Computed values

We ran optB88-vdW on Bi$_{2}$FeAlO$_{6}$ (#123) (under 1.5 GPa) (remark: doubtful) and found that its largest local spin magnetic moment μ$_{spin}$ is 1.373 μB.
We ran HSEsol on TiGeO4 (P-4m2) (on the lattice of HfGeO4) and found that its computed energy gap is 2.51 eV.
We ran DFT-LDA on Sn2HfRuO6 (I4/m) (remark: doubtful: it includes the strain energy of another functional's geometry) and found that its formation energy per atom is -2.09 eV per atom.
When rock-salt yttrium arsenide (#225) (under 1.5 GPa) is calculated with r2SCAN meta-GGA, the D(E) averaged from about 0.2 eV below to about 0.2 eV above E$_{F}$ is 0.081 states/eV per atom.